First-principles data

At the RPBE level, argon diffusion along the Σ5 (310)[001] symmetric tilt grain boundary in fcc rhodium (remark: the same calculation in r2SCAN missed its lab check) shows an Em of the Ar–vacancy complex on Rh sites, ∥ [001] of 2.02 eV, an Em of the Ar–vacancy complex on Rh sites, ∥ [1-30] of 2.16 eV and an argon interstitial or interstitialcy migration barrier in the [1-30] direction of 1.65 eV.